DFT results

CoCrSi2 [P21], +2.25% shear strain between [001] and [010] / MACE-MPA-0 (machine-learned potential) / E_strained − E_unstrained: 1.883 meV atom⁻¹ / shear stress component: 2.314 GPa